| compound | space group | case | theory | remark | Ti-rich equilibrium activation enthalpy of diffusion via V_Ti, with its most stable site as the zero of energy [eV] | equilibrium activation energy for diffusion by the Ti vacancy mechanism, relative to its most stable site (Si-rich limit) [eV] |
|---|---|---|---|---|---|---|
| pentatitanium trisilicide (Ti5Si3) | P6_3/mcm, hexagonal | Ga dissolved, Δμ_i ≤ 0 and vacancy E_f ≥ 0 as the only bounds on the rich limits, no limits from other compounds | r2SCAN meta-GGA | this method missed its lab check; this route is in doubt | 8.30 | 3.82 |
| titanium disilicide (TiSi2) | Cmcm, orthorhombic | Y dissolved, Δμ_i ≤ 0 and vacancy E_f ≥ 0 as the only bounds on the rich limits, no limits from other compounds | RPBE on r2SCAN geometries | the same calculation in r2SCAN missed its lab check; this route is in doubt | 7.55 | 6.17 |